DFT results

Q: What does DFT-PBEsol give for a substitutional silver impurity at the magnesium site in NiAs-type MgS (space group P63/mmc) (substituted fraction x = 1/18) (remark: doubtful)?
A: The total magnetic moment per cell is 0.972 Bohr magnetons and the largest local spin magnetic moment μ_spin is 0.214 Bohr magnetons.

Task: estimate the optB86b-vdW result for a neutral Ge vacancy in a sheet of GeH (36-atom cell).
Answer: ionization potential 5.03 eV

Q: What does DFT (LDA) give for BaSrRuSnO6 (space group I-4)?
A: The atomic volume is 12.6 Å^3/atom.

Q: What does RPBE give for a substitutional tellurium impurity at the phosphorus site (site 2 of 4) in In3Ga2P4As (space group Cm) (substituted fraction x = 1/12) (remark: doubtful: it includes the strain energy of another functional's geometry)?
A: The substitutional energy is 0.28 eV.

Task: estimate the DFT (LDA) result for a substitutional manganese impurity at the mercury site (next to 1 Se and 3 Te) in Hg2SeTe (space group P3m1) (substituted fraction x = 1/18) (remark: doubtful: it includes the strain energy of another functional's geometry).
Answer: substitutional energy 0.12 eV

Task: estimate the DFT-PBEsol result for SnGeTi2O8 (space group Pmmm).
Answer: atomic volume 10.6 Å^3/atom

Q: What does DFT-PBEsol give for Hf6C5 (space group C2/m)?
A: The lowest zone-center optical phonon frequency (negative if imaginary) is 136.1 cm-1.

Q: What does vdW-DF-cx give for the neutral gallium vacancy in zinc-blende GaP (32 atoms/cell) (remark: doubtful: the moment doesn't fit the electron count, so bands are partly filled on this k-mesh)?
A: The total magnetic moment per cell is 1.68 Bohr magnetons and the largest local spin magnetic moment μ_spin is 0.289 Bohr magnetons.

Task: estimate the PW91 result for the (11-20) surface of In2GaSbAs2 (space group P3m1) (4.3 Å film) (remark: doubtful: it includes the strain energy of another functional's geometry).
Answer: surface energy 0.31 J/m2

Q: What does DFT-r2SCAN give for the (11-20) surface of Cd2PI (space group R3m) (8.7 Å film) (remark: doubtful: it includes the strain energy of another functional's geometry)?
A: The surface energy is 0.27 J/m2.

Q: What does DFT-PBEsol give for PtPd2Bi3 (space group R-3c)?
A: The density of states within about 0.4 eV of the Fermi energy is 0.504 states/eV per atom.

In the lab, Al2O3 (R-3c) shows a shear modulus of 163.2 GPa (corundum, 298 K, isotropic average), a Young's modulus of 390 GPa (99% Al2O3 ceramic), a C11 of 496 GPa (α, single crystal), a C12 of 160 GPa (sapphire, 293 K), a C13 of 116 GPa (corundum, 298 K) and a C33 of 498 GPa (trigonal (-3m), single crystal).
Q: What does SevenNet-l3i5 (machine-learned potential) give for sapphire (Al2O3)?
A: The shear modulus (VRH average) is 141.6 GPa, the isotropic Young's modulus in the Voigt–Reuss–Hill (VRH) scheme is 352.1 GPa, the elastic stiffness c11 is 438.7 GPa, the elastic stiffness c12 is 149.8 GPa, the elastic stiffness c13 is 108.3 GPa and the elastic stiffness c33 is 447.6 GPa.

Task: estimate the r2SCAN+rVV10 result for the neutral ruthenium vacancy in RuNiSi2 (space group P21) (32 atoms/cell).
Answer: calculated energy of the lowest unoccupied state relative to the highest occupied state 0.000 eV

Task: estimate the LDA (VWN) result for IrCo2Ni (space group P3m1).
Answer: density of states within about 0.4 eV of the Fermi energy 1.284 states/eV per atom, near-E_F spin polarization -22.80 % and largest local spin magnetic moment μ_spin 1.730 Bohr magnetons

Task: estimate the PW91 result for TiNbN2(11-20) (space group P-6m2) (5.9-Å-thick slab) (remark: doubtful: it includes the strain energy of another functional's geometry).
Answer: surface energy 2.68 J/m2

Task: estimate the DFT-PBEsol result for In2Al3P5 (space group Imm2).
Answer: formation energy from the elements -0.42 eV atom⁻¹

Q: What does PET-OMAD-S (machine-learned potential) give for wurtzite InN(11-20) (space group P63mc) (9.0-Å-thick slab)?
A: The surface energy is 1.43 J/m2.

Q: What does DFT-PBEsol give for the (110) surface of V2FePd (space group P4/mmm) (7.6 Å film) (remark: doubtful: it includes the strain energy of another functional's geometry)?
A: The surface energy is 2.61 J/m2.

Q: What does MS2 give for a sheet of HfSeTe (space group P3m1) (1 layer) (remark: doubtful: it includes the strain energy of another functional's geometry)?
A: The formation energy from the elements is -1.09 eV atom⁻¹.

Q: What does HSE06@PBE give for β-NaFeO2-type ZnGeN2(010) (13.0-Å-thick slab)?
A: The electron affinity χ is 4.14 eV.

Task: estimate the MACE-MPA-0+D3(BJ) (machine-learned potential) result for the neutral selenium vacancy (site 1 of 2) in W2SSe2Te (space group P3m1) (24 atoms per supercell, pure elements as reference).
Answer: energy of formation 2.91 eV

Q: What does PET-MAD-S 1.6 (machine-learned potential) give for the (100) surface of RuIr5 (space group C2/m) (4.4 Å film)?
A: The surface energy is 2.50 J/m2.

Measurements on AlN (P63mc) find a band gap of 6.2 eV (wurtzite, 300 K, direct).
Q: What does TPSS give for wurtzite AlN (space group P63mc)?
A: The calculated band gap E_g is 4.04 eV.

Task: estimate the DFT-PBEsol result for IrCoGeSi (space group P21).
Answer: atomic volume 12.6 Å^3/atom

Q: What does vdW-DF2 give for CuCrSe2(11-20) (space group R3m) (5.5-Å-thick slab)?
A: The calculated band gap E_g is 0.00 eV.

Q: What does PBE+D3(BJ) give for Bi2InSbTe6 (space group Pm)?
A: The atomic volume is 32.2 Å^3/atom.

Task: estimate the PW91 result for a substitutional phosphorus impurity at the arsenic site (next to 4 Ga) in Ga3AlAs4 (space group Amm2) (substituted fraction x = 1/16) (remark: doubtful: it includes the strain energy of another functional's geometry).
Answer: substitutional energy -0.08 eV

Task: estimate the HSE06@PBE result for Ga3P2As(010) (space group Imm2) (17.8-Å-thick slab).
Answer: calculated band gap E_g 1.58 eV

Experiment gives PtSi (Pnma) a work function of 5.4 eV (300 K).
Task: estimate the DFT-r2SCAN result for MnP-type PtSi(001) (11.8-Å-thick slab).
Answer: electron work function 4.82 eV

In experiments on Ni (Fm-3m), the mean surface energy is 2.28 J/m² (crystal-vapor).
Task: estimate the PET-OMat-S (machine-learned potential) result for fcc Ni(111) (8.0-Å-thick slab).
Answer: surface energy 2.05 J/m2

Task: estimate the DFT-PBE result for the (11-20) surface of hcp Hf (space group P63/mmc) (4.8 Å film).
Answer: surface energy 1.81 J/m2

Task: estimate the DFT (LDA) result for a sheet of GeBi2Te4 (space group R-3m) (2 layers).
Answer: ionization potential 4.91 eV